First-principles data

| crystal | symmetry | method | remark | mixing enthalpy with respect to Pm-3m Sr3SnO and Pm-3m Pb3SnO [meV/atom] |
|---|---|---|---|---|
| SrPb2SnO | P4/mmm | DFT-HSE06 | doubtful: the cell and its end members may not have kept one structure | -75.88 |